First-principles data

1. trigonal MgYAu2Cd2 [P-3m1]: HSE12s lowest zone-center optical phonon frequency (negative if imaginary) 48.45 cm^-1
2. rhombohedral BaMgS2O8 [R-3], +2.4% equibiaxial strain in (10-10), other strain components zero: PBEsol lowest zone-center optical phonon frequency (negative if imaginary) 71.89 cm^-1, mean clamped-ion dielectric constant 2.740, long-wavelength index of refraction (isotropic average) 1.655